Simulation summary

LAK with a full core hole on r2SCAN geometries gives an O atom (neighbours Zn at 1.88 Å (which has 3 O), Ga at 1.94 Å (4 O), Zn at 2.13 Å (5 O), Zn at 2.15 Å (4 O); 2.12 Å from the defect) at an O vacancy (charge +2; the missing O was bonded to 4 Zn; nearest metals Zn at 1.9 Å, Zn at 2.0 Å, Zn at 2.3 Å, Zn at 2.4 Å and Ga at 2.9 Å) in amorphous Ga-Zn oxide (Ga:Zn = 1:5) (remark: such values missed their lab check; a learned potential made the glass) a shift of the onset of the O K-edge absorption (relative to the same atom without the defect) of -0.16 eV and a shift of the centroid of the O K-edge absorption (relative to the same atom without the defect) of -0.21 eV.
r²SCAN predicts that an O atom (bonded to 2 In and 2 Ga at 1.92 to 2.37 Å) in a-InGaZnO4 cooled at a rate of 3 × 10¹² K/s (defect-free, quenched sample 6) (remark: such values missed their lab check; a learned potential made the glass) has a quadrupole coupling C_Q of ¹⁷O of -2.16 MHz and a field-gradient asymmetry η of 0.26.
r²SCAN predicts that a Zn atom (bonded to 5 O at 2.05 to 2.19 Å) in amorphous In-Zn oxide (In:Zn = 1:5) (defect-free, quenched sample 4) (remark: such values missed their lab check; a learned potential made the glass) has a quadrupole coupling C_Q of ⁶⁷Zn of 8.9 MHz and a field-gradient asymmetry η of 0.80.
optB88-vdW//rev-vdW-DF2 predicts that CH3CH2OH on the (110) surface of molybdenum precovered with 8.9 chlorine atoms per nm² (1.12 nm² cell) (remark: the same calculation in rev-vdW-DF2 missed its lab check on clean surfaces; it binds differently on the clean surface) has a change in adsorption energy from the clean surface (positive if weaker) of 0.62 eV.
DFT-LDA gives rock salt ZnO with Na on 4.17% of the cation sites and B on 4.17% of the cation sites (stress-free, one quasi-random Zn44Na2B2O48 cell) (remark: not checked against measurements) a lattice constant a of 4.228 Å.
LAK on r2SCAN geometries gives a Zn atom (bonded to 3 O and 1 H; to 4 O without the defect; 1.66 Å from the defect) at an O vacancy with one H 2.2 Å away (charge -1; as H on metal; the missing O was bonded to 2 In and 1 Zn; the metals nearest to the vacant site are Zn at 1.7 Å, In at 1.7 Å, In at 1.9 Å, Zn at 3.1 Å and Zn at 3.5 Å) in amorphous indium-zinc oxide (1:1 In:Zn) (remark: such values missed their lab check; a learned potential made the glass; it may ionize in a larger cell; metals trap two of the electrons, and in HSE06 such forms are almost never as stable as charge +1) a quadrupole coupling C_Q of ⁶⁷Zn of 29.4 MHz.
HISS predicts that Zn on Si's site in 3C-SiC (F-43m) (net spin 1 μB at charge -1 and 0 μB at charge -2) (remark: such values missed their lab check) has a relaxation energy (charge -1, from the geometry of charge -2) of 0.44 eV, a Huang Rhys factor (charge -1, from the geometry of charge -2) of 9.0, an effective phonon energy (charge -1, along the -1/-2 configuration coordinate) of 43 meV, a relaxation energy (charge -2, from the geometry of charge -1) of 0.53 eV, a Huang Rhys factor (charge -2, from the geometry of charge -1) of 9.4 and an effective phonon energy (charge -2, along the -1/-2 configuration coordinate) of 51 meV.
rev-vdW-DF2 predicts that an ordered monolayer of the sulfonic acid C6H6O3S (R-SO3H → RSO3* + ½ H2, R = phenyl) on bare Au(111) substrate (remark: this kind of calculation missed its lab check; without the herringbone reconstruction) has a packing density with the lowest energy per molecule (out of 3.43, 3.92 and 4.58) of 4.58 molecules/nm².